- C18H12P4 (P-1), at 2 GPa: rev-vdW-DF2 electron effective mass 0.68 m₀
- Au2GeSe3 (No. 44): PET-OMat-S (machine-learned potential) cell volume per atom 26.2 A^3/atom
- Ti2NbCu12 (I4/m): PBEsol+DMFT largest local d moment surviving at long times in the paramagnet 0.302 Bohr magnetons, largest instantaneous d-shell magnetic moment 1.792 Bohr magnetons, mass enhancement m*/m 1.175
- Pd2In3 (No. 164), +2.4% biaxial strain in the (0001) plane, other dimensions held: DFT (PBEsol) spectral reflectance at 589 nm 60.94 %, index of refraction at 589 nm 2.809, optical extinction coefficient at a wavelength of 589 nm 3.776, index of refraction at 193 nm 1.103, optical extinction coefficient at a wavelength of 193 nm 1.953
- AlNi2Cu5 (No. 12): SCAN calculated VBM–CBM gap 0.00 eV
- Y2Ga4ScAlN8 (No. 38), -3% uniaxial strain along [001], other dimensions held: DD-r2SCANH calculated direct gap Eg,dir 3.334 eV, median energy of optical transitions 7.832 eV
- Ba3SeO6 (R-3): HSE06 hybrid DFT calculated VBM–CBM gap 4.79 eV
- Ti4RuFe3 (No. 139), at 8 GPa: v2-sregTM calculated VBM–CBM gap 0.00 eV